Calculations on the band of the symmetric Si-H stretch of SiH2 bonded to C and Ge (one mode per cell) at the reacting site after the step SiH3CH3(g) → SiH2CH3* + H* (at neighbouring atoms of two dimers in one row (bare Ge and bare Ge)) on clean Si(001)-2×1 (2.4 nm² cell) with DFT-PBEsol (remark: not checked against measurements; the product may have lower forms) yield an out-of-plane IR intensity per cell of 25 km/mol.